{"formula": "NbLi3S4", "sg": "No. 215", "xc": "DFT-LDA", "volume per atom [Å^3/atom]": 25.3}
{"formula": "MnLi2N2", "sg": "No. 164", "case": "-0.75% uniaxial strain parallel to [1-100]", "xc": "PET-OMat-S (machine-learned potential)", "volume per atom [Å^3/atom]": 8.4}